DFT results

At the DFT-r2SCAN level, Si$_3$GeO$_8$ (space group P4/mmm, tetragonal) shows a formation energy of -1.5 eV/atom. According to DFT-r2SCAN, Ga$_4$SeTe$_5$ (space group Cm, monoclinic) (remark: doubtful: it includes the strain energy of another functional's geometry) has a formation energy of -0.2 eV/atom. According to vdW-DF2, Ba$_3$ZrHf$_2$O$_9$ (space group P4/mmm, tetragonal) (remark: doubtful: it includes the strain energy of another functional's geometry) has a formation energy of -3.8 eV/atom. According to r²SCAN+rVV10, Hg$_4$SSe$_2$Te (space group Cm, monoclinic) (remark: doubtful: it includes the strain energy of another functional's geometry) has a formation energy of -0.1 eV/atom.